{"formula": "ordered Ga₀.₁₂₅Al₀.₈₇₅N", "sg": "#8", "case": "Mn incorporated on the Ga sublattice, atomically ordered alloy", "xc": "DFT-r2SCAN", "distance from the Mn atom to its nearest neighbour, N (charge +2) [Å]": 1.81, "displacement of the Mn atom from the lattice site (charge +2) [Å]": 0.02, "distance from the Mn atom to its nearest neighbour, N (charge +1) [Å]": 1.88, "displacement of the Mn atom from the lattice site (charge +1) [Å]": 0.05, "distance from the Mn atom to its nearest neighbour, N (charge 0) [Å]": 1.92, "displacement of the Mn atom from the lattice site (charge 0) [Å]": 0.01}